Relaxed structures from a DFT study of Mo at the coincidence interface of Ir(111) with Ta-terminated WC-type TaN(0001)

They can include metastable forms and reference structures, such as a clean host or a free molecule. Learned potentials proposed many of the starting structures, and made any amorphous part.

A periodic cell (Ir95MoN39Ta52), relaxed in r2SCAN with the first 42 atoms held:
187
Lattice="10.8748 0 0 -5.4374 9.4178 0 -5.4374 3.1393 24.319" pbc="T T T"
N 0.795 2.905 20.418
N 3.692 3.577 20.423
N -1.303 5.081 20.423
N 1.629 5.771 20.401
N -6.347 6.482 20.418
N -0.437 7.926 20.418
N 2.497 8.655 20.423
N -4.267 4.31 20.462
N -3.405 7.219 20.454
N -5.475 9.406 20.454
N -2.546 10.105 20.454
N 0.405 10.814 20.462
N -7.564 11.607 20.462
Ta 5.283 3.018 21.908
Ta -2.583 3.983 21.908
Ta 0.355 4.648 21.879
Ta 3.238 5.229 21.879
Ta -4.751 5.972 21.906
Ta -1.693 6.804 21.905
Ta 1.294 7.435 21.879
Ta -6.691 8.131 21.905
Ta -3.809 8.91 21.89
Ta -0.793 9.563 21.906
Ta -8.689 10.312 21.908
Ta -5.882 11.196 21.906
Ta -3.043 11.796 21.905
Ir 1.629 5.771 24.042
Ir 0.355 3.316 24.122
Ir 3.125 3.526 24.098
Ir -1.063 5.597 24.098
Ir -6.483 5.896 24.122
Ir -5.123 8.137 24.125
Ir 0.139 8.101 24.122
Ir -8.05 8.189 24.098
Ir -2.482 8.158 24.125
Ir -3.821 10.435 24.125
Ir -3.694 5.772 24.177
Ir -6.584 10.38 24.177
Ir -1.148 10.579 24.177
Ir -2.432 3.304 24.312
Ir -5.079 3.487 24.312
Ir -9.352 10.521 24.312
Ir 3.025 1.806 2.135
Ir 5.73 1.825 2.094
Ir 0.283 1.899 2.135
Ir 8.429 1.877 2.096
Ir -1.123 4.218 2.098
Ir 1.649 4.201 2.088
Ir 4.343 4.169 2.099
Ir 7.034 4.189 2.092
Ir -2.505 6.544 2.127
Ir 0.256 6.539 2.089
Ir 5.65 6.545 2.137
Ir 2.976 6.577 2.089
Ir -1.053 8.873 2.135
Ir 1.655 8.928 2.101
Ir 4.361 8.964 2.131
Ir -3.813 8.912 2.199
Ir 4.356 1.05 4.334
Ir -1.086 1.084 4.332
Ir 7.073 1.058 4.317
Ir -2.455 3.431 4.314
Ir 0.26 3.447 4.299
Ir 2.979 3.416 4.327
Ir 5.704 3.414 4.29
Ir -3.832 5.766 4.327
Ir -1.09 5.776 4.323
Ir 1.625 5.77 4.31
Ir 4.322 5.761 4.323
Ir -2.443 8.103 4.33
Ir 0.281 8.113 4.324
Ir 2.986 8.121 4.324
Ir 1.628 1.075 4.359
Ir -5.18 8.123 4.36
Ir -1.091 2.631 6.526
Ir 4.314 2.645 6.54
Ir 7.057 2.635 6.506
Ir -2.429 4.997 6.531
Ir 5.706 4.985 6.527
Ir -3.797 7.346 6.548
Ir -5.18 9.689 6.548
Ir 0.264 9.702 6.532
Ir 2.979 9.674 6.531
Ir 1.625 2.64 6.579
Ir 0.273 4.986 6.557
Ir 2.976 4.997 6.562
Ir 1.617 7.332 6.568
Ir 4.34 7.321 6.558
Ir -1.08 7.353 6.553
Ir -2.453 9.723 6.566
Ir 8.407 1.798 8.702
Ir 5.659 1.887 8.703
Ir -1.065 4.169 8.748
Ir 4.348 4.231 8.747
Ir 7.106 4.214 8.695
Ir -2.429 6.583 8.744
Ir 4.35 8.882 8.747
Ir 0.252 1.809 8.765
Mo 2.953 1.864 8.756
Ir 1.641 4.189 8.794
Ir 0.255 6.552 8.795
Ir 2.981 6.567 8.794
Ir 5.744 6.559 8.771
Ir -3.805 8.928 8.752
Ir 1.578 8.905 8.754
Ir -1.122 8.962 8.772
Ir -2.429 3.325 10.87
Ir 5.76 3.498 10.88
Ir 1.521 10.501 10.884
Ir -3.701 5.746 10.997
Ir -6.622 10.395 11.01
Ir -3.864 10.462 11.049
Ir -1.132 10.603 11.012
Ir 0.325 3.356 11.063
Ir 3.064 3.536 11.065
Ir -1.048 5.637 11.08
Ir 4.356 5.867 11.064
Ir -5.138 8.105 11.064
Ir 0.175 8.101 11.069
Ir -2.452 8.177 11.063
Ir 2.838 8.155 11.085
Ir 1.623 5.775 11.184
Ta -0.446 1.772 13.288
Ta 2.408 2.366 13.289
Ta 5.298 3.02 13.29
Ta -2.583 3.977 13.283
Ta 0.349 4.649 13.325
Ta 3.247 5.226 13.329
Ta -4.74 5.97 13.287
Ta -1.696 6.803 13.292
Ta 1.303 7.441 13.329
Ta 4.191 8.136 13.293
Ta -3.801 8.904 13.287
Ta -0.784 9.561 13.292
Ta 2.177 10.313 13.29
N -2.119 2.183 14.737
N -4.261 4.314 14.739
N -3.404 7.221 14.735
N -5.471 9.404 14.735
N -2.542 10.101 14.735
N 0.404 10.809 14.742
N 0.799 2.901 14.776
N 3.7 3.574 14.777
N -1.303 5.078 14.775
N 1.632 5.77 14.798
N 4.532 6.482 14.778
N -0.437 7.927 14.779
N 2.5 8.656 14.778
Ta 2.47 2.382 16.164
Ta 5.395 3.101 16.162
Ta -2.561 3.845 16.159
Ta 0.372 4.568 16.177
Ta 3.301 5.28 16.179
Ta -4.656 6.007 16.163
Ta -1.724 6.737 16.166
Ta 1.22 7.461 16.18
Ta -6.729 8.19 16.166
Ta -3.807 8.91 16.156
Ta -0.869 9.625 16.164
Ta 2.061 10.363 16.162
Ta -5.895 11.095 16.162
N 0.795 2.871 17.598
N 3.725 3.582 17.599
N -4.234 4.316 17.599
N -1.313 5.05 17.598
N 1.63 5.77 17.6
N -6.316 6.496 17.599
N -3.398 7.218 17.596
N -0.463 7.943 17.599
N 2.478 8.678 17.599
N -5.477 9.4 17.596
N -2.548 10.11 17.596
N 0.384 10.836 17.6
N -7.571 11.576 17.598
Ta 5.392 3.102 19.038
Ta -2.563 3.846 19.037
Ta 0.37 4.569 19.022
Ta 3.299 5.28 19.022
Ta -4.657 6.008 19.033
Ta -1.725 6.739 19.03
Ta 1.219 7.462 19.022
Ta -6.73 8.191 19.031
Ta -3.808 8.91 19.033
Ta -0.87 9.626 19.033
Ta -8.816 10.364 19.038
Ta -5.897 11.096 19.033
Ta -2.969 11.8 19.03

A periodic cell (Ir95MoN39Ta52), relaxed in r2SCAN with the first 42 atoms held:
187
Lattice="10.8748 0 0 -5.4374 9.4178 0 -5.4374 3.1393 24.319" pbc="T T T"
N 0.795 2.905 20.418
N 3.692 3.577 20.423
N -1.303 5.081 20.423
N 1.629 5.771 20.401
N -6.347 6.482 20.418
N -0.437 7.926 20.418
N 2.497 8.655 20.423
N -4.267 4.31 20.462
N -3.405 7.219 20.454
N -5.475 9.406 20.454
N -2.546 10.105 20.454
N 0.405 10.814 20.462
N -7.564 11.607 20.462
Ta 5.283 3.018 21.908
Ta -2.583 3.983 21.908
Ta 0.355 4.648 21.879
Ta 3.238 5.229 21.879
Ta -4.751 5.972 21.906
Ta -1.693 6.804 21.905
Ta 1.294 7.435 21.879
Ta -6.691 8.131 21.905
Ta -3.809 8.91 21.89
Ta -0.793 9.563 21.906
Ta -8.689 10.312 21.908
Ta -5.882 11.196 21.906
Ta -3.043 11.796 21.905
Ir 1.629 5.771 24.042
Ir 0.355 3.316 24.122
Ir 3.125 3.526 24.098
Ir -1.063 5.597 24.098
Ir -6.483 5.896 24.122
Ir -5.123 8.137 24.125
Ir 0.139 8.101 24.122
Ir -8.05 8.189 24.098
Ir -2.482 8.158 24.125
Ir -3.821 10.435 24.125
Ir -3.694 5.772 24.177
Ir -6.584 10.38 24.177
Ir -1.148 10.579 24.177
Ir -2.432 3.304 24.312
Ir -5.079 3.487 24.312
Ir -9.352 10.521 24.312
Ir 3.026 1.805 2.129
Ir 5.732 1.825 2.099
Ir 0.285 1.898 2.136
Ir 8.429 1.878 2.093
Ir -1.12 4.218 2.098
Ir 1.65 4.2 2.086
Ir 4.348 4.168 2.099
Ir 7.033 4.19 2.095
Ir -2.505 6.544 2.131
Ir 0.257 6.54 2.088
Ir 5.654 6.544 2.138
Ir 2.979 6.576 2.089
Ir -1.055 8.872 2.135
Ir 1.657 8.928 2.098
Ir 4.363 8.963 2.131
Ir -3.809 8.91 2.202
Ir 4.363 1.048 4.329
Ir -1.089 1.083 4.332
Ir 7.076 1.057 4.314
Ir -2.444 3.435 4.291
Ir 0.272 3.439 4.322
Ir 2.975 3.422 4.305
Ir 5.695 3.406 4.313
Ir -3.828 5.762 4.33
Ir -1.088 5.774 4.323
Ir 1.629 5.77 4.309
Ir 4.324 5.759 4.322
Ir 0.288 8.099 4.301
Ir 2.987 8.12 4.325
Ir 1.632 1.077 4.358
Ir -5.181 8.121 4.358
Ir -2.439 8.119 4.359
Ir -1.099 2.628 6.529
Ir 7.054 2.623 6.52
Ir -2.427 4.988 6.527
Ir 5.711 4.988 6.527
Ir -2.452 9.704 6.546
Ir 0.265 9.709 6.542
Ir 2.982 9.67 6.527
Ir 1.617 2.649 6.55
Ir 4.348 2.64 6.552
Ir 0.276 4.989 6.567
Ir 2.979 4.987 6.556
Ir -3.795 7.335 6.552
Ir -1.069 7.347 6.55
Ir 1.62 7.333 6.56
Ir 4.335 7.317 6.557
Ir -5.177 9.692 6.552
Ir 8.397 1.795 8.701
Ir 2.964 1.861 8.738
Mo 5.665 1.882 8.723
Ir 4.363 4.231 8.745
Ir 7.108 4.2 8.696
Ir -2.427 6.574 8.748
Ir -3.808 8.911 8.748
Ir 1.58 8.905 8.747
Ir 4.345 8.879 8.745
Ir 0.243 1.808 8.772
Ir -1.069 4.166 8.751
Ir 1.642 4.196 8.794
Ir 0.257 6.553 8.793
Ir 2.983 6.569 8.796
Ir 5.748 6.554 8.766
Ir -1.11 8.965 8.77
Ir -2.428 3.315 10.88
Ir 5.762 3.501 10.876
Ir 1.524 10.496 10.886
Ir -3.695 5.739 11.011
Ir -6.615 10.388 11.011
Ir -1.144 10.596 10.998
Ir 0.332 3.358 11.053
Ir 3.082 3.529 11.091
Ir -1.048 5.638 11.077
Ir 4.367 5.864 11.055
Ir -5.132 8.104 11.054
Ir 0.183 8.106 11.066
Ir 2.845 8.149 11.08
Ir -2.45 8.168 11.057
Ir -3.846 10.465 11.053
Ir 1.627 5.773 11.181
Ta -0.448 1.774 13.288
Ta 2.397 2.372 13.294
Ta 5.291 3.008 13.289
Ta -2.591 3.984 13.285
Ta 0.346 4.651 13.323
Ta 3.245 5.223 13.324
Ta -4.744 5.982 13.29
Ta -1.697 6.808 13.292
Ta 1.303 7.446 13.326
Ta 4.189 8.147 13.291
Ta -3.804 8.918 13.285
Ta -0.782 9.569 13.29
Ta 2.184 10.326 13.299
N -2.121 2.188 14.741
N -4.265 4.321 14.741
N -3.404 7.225 14.736
N -5.472 9.41 14.736
N -2.547 10.105 14.738
N 0.402 10.813 14.746
N 0.796 2.905 14.779
N 3.697 3.577 14.774
N -1.305 5.082 14.775
N 1.63 5.773 14.796
N 4.531 6.486 14.778
N -0.436 7.931 14.779
N 2.499 8.662 14.777
Ta 2.469 2.385 16.166
Ta 5.393 3.106 16.162
Ta -2.563 3.849 16.161
Ta 0.37 4.572 16.177
Ta 3.3 5.283 16.177
Ta -4.657 6.011 16.163
Ta -1.724 6.741 16.165
Ta 1.219 7.464 16.178
Ta -6.73 8.193 16.166
Ta -3.808 8.912 16.155
Ta -0.87 9.628 16.164
Ta 2.059 10.366 16.163
Ta -5.896 11.099 16.163
N 0.794 2.874 17.598
N 3.725 3.584 17.599
N -4.235 4.319 17.599
N -1.313 5.052 17.599
N 1.63 5.772 17.599
N -6.317 6.498 17.598
N -3.398 7.221 17.596
N -0.463 7.945 17.598
N 2.477 8.68 17.599
N -5.478 9.402 17.596
N -2.548 10.112 17.597
N 0.383 10.839 17.6
N -7.572 11.578 17.599
Ta 5.392 3.103 19.038
Ta -2.564 3.848 19.038
Ta 0.369 4.571 19.022
Ta 3.299 5.282 19.022
Ta -4.657 6.009 19.033
Ta -1.725 6.74 19.03
Ta 1.219 7.463 19.022
Ta -6.73 8.192 19.031
Ta -3.809 8.911 19.033
Ta -0.871 9.627 19.033
Ta -8.816 10.365 19.038
Ta -5.897 11.097 19.033
Ta -2.97 11.801 19.03

A periodic cell (Ir95MoN39Ta52), relaxed in r2SCAN with the first 42 atoms held:
187
Lattice="10.8748 0 0 -5.4374 9.4178 0 -5.4374 3.1393 24.319" pbc="T T T"
N 0.795 2.905 20.418
N 3.692 3.577 20.423
N -1.303 5.081 20.423
N 1.629 5.771 20.401
N -6.347 6.482 20.418
N -0.437 7.926 20.418
N 2.497 8.655 20.423
N -4.267 4.31 20.462
N -3.405 7.219 20.454
N -5.475 9.406 20.454
N -2.546 10.105 20.454
N 0.405 10.814 20.462
N -7.564 11.607 20.462
Ta 5.283 3.018 21.908
Ta -2.583 3.983 21.908
Ta 0.355 4.648 21.879
Ta 3.238 5.229 21.879
Ta -4.751 5.972 21.906
Ta -1.693 6.804 21.905
Ta 1.294 7.435 21.879
Ta -6.691 8.131 21.905
Ta -3.809 8.91 21.89
Ta -0.793 9.563 21.906
Ta -8.689 10.312 21.908
Ta -5.882 11.196 21.906
Ta -3.043 11.796 21.905
Ir 1.629 5.771 24.042
Ir 0.355 3.316 24.122
Ir 3.125 3.526 24.098
Ir -1.063 5.597 24.098
Ir -6.483 5.896 24.122
Ir -5.123 8.137 24.125
Ir 0.139 8.101 24.122
Ir -8.05 8.189 24.098
Ir -2.482 8.158 24.125
Ir -3.821 10.435 24.125
Ir -3.694 5.772 24.177
Ir -6.584 10.38 24.177
Ir -1.148 10.579 24.177
Ir -2.432 3.304 24.312
Ir -5.079 3.487 24.312
Ir -9.352 10.521 24.312
Ir 3.019 1.803 2.131
Ir 5.724 1.821 2.095
Ir 0.277 1.895 2.136
Ir 8.422 1.875 2.094
Ir -1.129 4.213 2.107
Ir 1.643 4.197 2.089
Ir 4.338 4.165 2.099
Ir 7.026 4.186 2.093
Ir -2.512 6.54 2.128
Ir 0.249 6.534 2.084
Ir 5.646 6.541 2.134
Ir 2.971 6.573 2.088
Ir -1.061 8.867 2.137
Ir 1.649 8.923 2.098
Ir 4.355 8.962 2.129
Ir -3.818 8.907 2.199
Ir 4.349 1.041 4.33
Ir 7.064 1.048 4.311
Ir -1.101 1.074 4.33
Ir -2.467 3.424 4.306
Ir 0.257 3.435 4.317
Ir 2.971 3.413 4.325
Ir 5.681 3.402 4.309
Ir -3.845 5.76 4.325
Ir -1.1 5.769 4.316
Ir 1.616 5.766 4.306
Ir 4.312 5.758 4.319
Ir 0.277 8.105 4.318
Ir 2.976 8.115 4.324
Ir 1.616 1.068 4.356
Ir -5.193 8.115 4.356
Ir -2.454 8.112 4.353
Ir -1.113 2.621 6.529
Ir 1.589 2.646 6.536
Ir 4.311 2.64 6.527
Ir 7.058 2.629 6.488
Ir -2.442 4.985 6.521
Ir 5.694 4.98 6.528
Ir -3.812 7.332 6.546
Ir -1.085 7.322 6.526
Ir -5.193 9.684 6.549
Ir -2.466 9.696 6.547
Ir 0.245 9.69 6.533
Ir 2.962 9.664 6.532
Ir 0.257 4.979 6.561
Ir 2.96 4.988 6.563
Ir 1.605 7.326 6.568
Ir 4.325 7.317 6.554
Ir 8.377 1.786 8.709
Ir 2.939 1.854 8.75
Ir 5.638 1.871 8.71
Ir 4.335 4.246 8.741
Ir 7.089 4.202 8.692
Ir -2.443 6.57 8.745
Ir -3.833 8.902 8.748
Ir 0.223 1.804 8.762
Ir -1.093 4.159 8.756
Ir 1.612 4.188 8.792
Ir 0.236 6.544 8.793
Ir 2.961 6.561 8.801
Ir 5.734 6.553 8.769
Ir -1.138 8.937 8.785
Ir 1.569 8.897 8.76
Ir 4.329 8.875 8.753
Ir -2.467 3.307 10.881
Ir 5.731 3.482 10.863
Ir 1.447 10.469 10.915
Mo -1.184 10.587 10.904
Ir -3.722 5.728 10.999
Ir -6.642 10.387 11.016
Ir -3.868 10.471 11.043
Ir 0.292 3.352 11.058
Ir 3.05 3.501 11.069
Ir -1.073 5.626 11.085
Ir 4.344 5.847 11.05
Ir -5.155 8.1 11.057
Ir 0.149 8.058 11.097
Ir 2.822 8.148 11.096
Ir -2.468 8.18 11.069
Ir 1.6 5.775 11.188
Ta -0.436 1.768 13.291
Ta 2.406 2.373 13.296
Ta 5.323 3.027 13.287
Ta -2.562 3.994 13.283
Ta 0.351 4.654 13.326
Ta 3.254 5.223 13.322
Ta -4.73 5.996 13.286
Ta -1.672 6.828 13.293
Ta 1.319 7.443 13.334
Ta -6.673 8.149 13.293
Ta -3.781 8.929 13.282
Ta -0.744 9.572 13.297
Ta 2.216 10.326 13.298
N -2.106 2.193 14.745
N -4.246 4.326 14.735
N -3.392 7.23 14.735
N -5.461 9.411 14.737
N -2.535 10.106 14.738
N 0.427 10.825 14.744
N 0.805 2.906 14.78
N 3.71 3.576 14.767
N -1.291 5.088 14.78
N 1.641 5.773 14.799
N 4.541 6.488 14.778
N -0.423 7.928 14.782
N 2.512 8.668 14.781
Ta 2.479 2.386 16.166
Ta 5.405 3.108 16.16
Ta -2.552 3.854 16.161
Ta 0.38 4.574 16.178
Ta 3.31 5.285 16.177
Ta -4.647 6.013 16.162
Ta -1.715 6.745 16.166
Ta 1.229 7.467 16.181
Ta -6.721 8.195 16.167
Ta -3.798 8.915 16.155
Ta -0.859 9.632 16.163
Ta 2.07 10.37 16.166
Ta -5.886 11.101 16.165
N 0.801 2.875 17.599
N 3.732 3.586 17.598
N -4.228 4.321 17.598
N -1.306 5.054 17.6
N 1.637 5.773 17.6
N -6.311 6.499 17.598
N -3.392 7.222 17.597
N -0.457 7.948 17.599
N 2.484 8.682 17.601
N -5.471 9.403 17.597
N -2.541 10.113 17.597
N 0.39 10.841 17.6
N -7.565 11.581 17.601
Ta 5.395 3.104 19.037
Ta -2.56 3.849 19.038
Ta 0.373 4.571 19.022
Ta 3.302 5.282 19.022
Ta -4.654 6.01 19.033
Ta -1.722 6.741 19.03
Ta 1.222 7.464 19.023
Ta -6.727 8.193 19.031
Ta -3.805 8.912 19.033
Ta -0.867 9.628 19.033
Ta -8.812 10.366 19.039
Ta -5.894 11.098 19.034
Ta -2.966 11.802 19.03

A slab (Ir95MoN39Ta52, net moment 3.9 μB), relaxed in r2SCAN with the first 42 atoms held:
187
Lattice="10.8748 0 0 -5.4374 9.4178 0 0 0 34.94" pbc="T T F"
N 0.794 2.904 13.614
N 3.691 3.576 13.62
N -1.304 5.081 13.62
N 1.628 5.771 13.597
N 4.528 6.481 13.614
N -0.437 7.926 13.614
N 2.497 8.654 13.62
N 2.89 0.687 13.651
N 5.841 1.395 13.658
N 8.748 2.189 13.658
N 6.608 4.309 13.658
N -3.405 7.219 13.651
N 5.399 9.405 13.651
Ta 4.644 0.145 15.103
Ta 7.623 0.894 15.105
Ta -0.446 1.777 15.103
Ta 2.394 2.377 15.102
Ta 5.282 3.017 15.105
Ta 8.292 3.983 15.105
Ta 0.354 4.648 15.075
Ta 3.237 5.228 15.075
Ta 6.123 5.971 15.103
Ta -1.693 6.804 15.102
Ta 1.293 7.435 15.075
Ta 4.184 8.131 15.102
Ta -3.809 8.91 15.086
Ir 1.628 5.771 17.238
Ir 1.616 1.017 17.322
Ir 0.355 3.316 17.318
Ir 3.124 3.526 17.295
Ir -1.064 5.597 17.295
Ir 4.391 5.895 17.318
Ir 0.139 8.101 17.318
Ir 5.751 8.137 17.322
Ir -2.483 8.158 17.322
Ir 2.824 8.189 17.295
Ir 9.727 0.962 17.374
Ir 4.289 1.16 17.374
Ir 7.18 5.771 17.374
Ir 6.96 1.103 17.509
Ir 8.442 3.304 17.509
Ir 5.795 3.487 17.509
Ta 4.556 0.216 6.506
Ta 7.484 0.942 6.506
Ta -0.464 1.665 6.505
Ta 2.465 2.388 6.504
Ta 5.393 3.113 6.506
Ta 8.319 3.838 6.506
Ta 0.372 4.562 6.5
Ta 3.302 5.287 6.5
Ta 6.229 6.012 6.506
Ta -1.72 6.736 6.504
Ta 1.209 7.462 6.5
Ta 4.138 8.186 6.504
Ta -3.809 8.909 6.507
N 2.883 0.697 7.97
N 5.812 1.423 7.971
N 8.739 2.149 7.971
N 0.792 2.872 7.966
N 3.72 3.595 7.966
N 6.646 4.321 7.971
N -1.302 5.046 7.966
N 1.628 5.77 7.961
N 4.557 6.495 7.966
N -3.393 7.22 7.97
N -0.464 7.944 7.966
N 2.466 8.67 7.966
N 5.394 9.394 7.97
Ta 4.557 0.215 9.36
Ta 7.486 0.942 9.361
Ta -0.463 1.667 9.36
Ta 2.465 2.388 9.357
Ta 5.393 3.112 9.361
Ta 8.318 3.84 9.361
Ta 0.372 4.564 9.351
Ta 3.301 5.286 9.351
Ta 6.227 6.012 9.36
Ta -1.72 6.737 9.357
Ta 1.211 7.462 9.351
Ta 4.139 8.187 9.357
Ta -3.809 8.91 9.362
N 2.886 0.696 10.799
N 5.815 1.421 10.8
N 8.738 2.153 10.8
N 0.792 2.873 10.789
N 3.721 3.59 10.789
N 6.643 4.319 10.8
N -1.307 5.048 10.789
N 1.628 5.771 10.778
N 4.555 6.495 10.789
N -3.395 7.218 10.799
N -0.463 7.943 10.789
N 2.47 8.673 10.789
N 5.394 9.397 10.799
Ta 4.565 0.209 12.232
Ta 7.494 0.944 12.236
Ta -0.461 1.677 12.232
Ta 2.466 2.384 12.226
Ta 5.391 3.104 12.236
Ta 8.312 3.846 12.236
Ta 0.37 4.569 12.212
Ta 3.297 5.282 12.212
Ta 6.218 6.008 12.232
Ta -1.724 6.738 12.226
Ta 1.217 7.46 12.212
Ta 4.142 8.189 12.226
Ta -3.809 8.91 12.234
Ir 0.255 0.256 19.61
Ir 2.977 0.299 19.61
Ir 5.648 0.263 19.648
Ir 8.37 0.262 19.644
Ir -1.048 2.589 19.648
Ir 1.656 2.649 19.621
Ir 4.361 2.688 19.643
Ir -2.409 4.946 19.644
Ir 0.295 4.965 19.615
Ir 2.992 5.019 19.616
Ir 5.722 5.044 19.647
Ir -3.784 7.34 19.61
Ir -1.089 7.308 19.621
Ir 1.597 7.329 19.616
Ir 4.318 7.356 19.621
Ir 7.066 2.631 19.713
Ir 0.286 1.835 21.841
Ir 2.997 1.852 21.844
Ir -1.06 4.186 21.829
Ir 1.645 4.198 21.843
Ir 4.346 4.234 21.828
Ir -2.447 6.546 21.844
Ir 0.26 6.544 21.843
Ir 2.983 6.57 21.843
Ir 5.711 6.576 21.841
Ir -3.808 8.91 21.832
Ir -1.108 8.902 21.841
Ir 1.602 8.892 21.829
Ir 4.339 8.914 21.844
Ir 5.698 1.849 21.862
Ir 8.429 1.837 21.862
Ir 7.074 4.208 21.862
Ir 1.631 1.064 24.079
Ir 4.348 1.058 24.073
Ir 7.065 1.069 24.073
Ir 9.789 1.063 24.073
Ir 0.271 3.416 24.071
Ir 2.993 3.416 24.07
Ir 5.715 3.413 24.073
Ir 8.421 3.411 24.073
Ir -1.092 5.766 24.07
Ir 1.629 5.771 24.062
Ir 4.347 5.772 24.071
Ir 7.063 5.772 24.073
Ir -2.449 8.122 24.079
Ir 0.27 8.125 24.071
Ir 2.986 8.129 24.07
Ir 5.705 8.126 24.079
Ir 0.266 0.281 26.279
Ir 2.995 0.278 26.279
Ir 5.72 0.295 26.276
Ir 8.414 0.297 26.275
Ir -1.112 2.633 26.276
Ir 1.632 2.635 26.273
Ir 4.372 2.632 26.274
Ir -2.458 4.965 26.275
Ir 0.269 4.983 26.28
Ir 2.994 4.984 26.28
Ir 5.718 4.966 26.276
Ir -3.808 7.334 26.279
Ir -1.086 7.336 26.272
Ir 1.629 7.344 26.28
Ir 4.345 7.34 26.273
Mo 7.067 2.632 26.353
Ir 0.282 1.846 28.443
Ir 2.983 1.843 28.443
Ir 1.633 4.192 28.441
Ir -2.447 6.563 28.444
Ir 0.263 6.556 28.44
Ir 2.996 6.561 28.442
Ir 5.703 6.565 28.442
Ir -3.807 8.91 28.443
Ir -1.095 8.9 28.444
Ir 4.354 8.906 28.444
Ir 5.722 1.854 28.468
Ir 8.412 1.854 28.466
Ir -1.095 4.196 28.455
Ir 4.356 4.198 28.455
Ir 7.066 4.184 28.466
Ir 1.628 8.917 28.455
